Computed values

| crystal | symmetry | case | functional | mean density of states in a window of roughly ±0.4 eV centred on EF [states/eV per atom] |
|---|---|---|---|---|
| Pt4Au5 | I4/mmm | neutral Au vacancy (next to 6 Au and 6 Pt), 27-atom cell | r2SCAN meta-GGA | 0.813 |
| Mg6RhIn2 | P31m | neutral point defect V_In, calculated in a cell of 54 atoms | HISS | 0.310 |
| Ti5Nb3C2N6 | Pm | neutral point defect V_C (next to 4 Nb and 2 Ti), calculated in a cell of 32 atoms | HSE06 hybrid DFT | 0.324 |
| Ba2Mg5Ag5 | Pmmm | - | BEEF-vdW | 0.530 |